Calculations on Ti<sub>3</sub>Co<sub>3</sub>GeSi<sub>2</sub> in P-6, #174 (uniaxial ε_[0001] = +3%, ε<sub>⊥</sub> = 0) with DFT-r2SCAN yield a mean NN distance of 2.422 Å, a d<sub>min</sub>(Si–first shell) of 2.315 Å and a maximum first-shell bond length around silicon of 2.635 Å. Calculations on Sr2Se3 in P-1 with AFQMC yield an E<sub>coh</sub> per atom of 3.998 eV/atom. Calculations on Al<sub>2</sub>Ti<sub>2</sub>O<sub>7</sub> in C2/c, #15 (3 GPa) with DFT-HSE06 yield a computed VBM–CBM gap of 5.16 eV. Calculations on ordered Mg<sub>0.25</sub>Zn<sub>0.75</sub>Te in P-4m2, #115 with TASK yield an electron band mass of 0.18 m_e. With DFT-PBEsol, we obtain for Ba<sub>2</sub>Au<sub>2</sub>Te<sub>2</sub>Se in C2/m, #12 an enthalpy of formation of -1.03 eV/atom. Calculations on Pt3Co4Ni in Pm with PBEsol+DMFT yield a long-time d-shell moment in the paramagnet (maximum over sites) of 1.345 μ_B, a largest instantaneous d-shell magnetic moment of 1.805 μ_B and an effective mass enhancement of 2.658. Calculations on Al<sub>2</sub>SnN in P6<sub>3</sub>/mmc, #194 with DFT-PBEsol yield a min. optical phonon freq. at Γ (imag. as negative) of -51.17 cm-1. Calculations on the dysprosium ruthenium silicide DyRu2Si2 in I4/mmm with DFT-PBEsol yield an enthalpy of formation of -0.91 eV/atom.